initially clean amorphous InGaZnO4 after adsorption of 7.7 HBr/nm², 1.16 nm^2 surface supercell; r²SCAN+rVV10 (remark: a rebuilt layer, which a real surface needn't reach; from a provisional projection; one patch of a glass that a learned potential made); ⟨ICOHP⟩ of intact Zn–O back bonds before modification (lifted surface Zn bearing 3 added Br): -2.58 eV; average ICOHP of the intact Zn–O back bonds after modification for a lifted surface Zn atom bonded to 3 added Br: -1.85 eV
m-HfO2(-111), clean before modification, with 10.7 O nm⁻² converted to 2 F each, 1.31 nm^2 surface supercell; r²SCAN+rVV10 (remark: a rebuilt layer, which a real surface needn't reach; from a provisional projection); mean ICOHP of the intact Hf–O back bonds before modification, for surface Hf bonded to 1 F of the added atoms: -4.38 eV; post-modification mean ICOHP of surviving back bonds to O at surface Hf bonded to 1 added F: -4.58 eV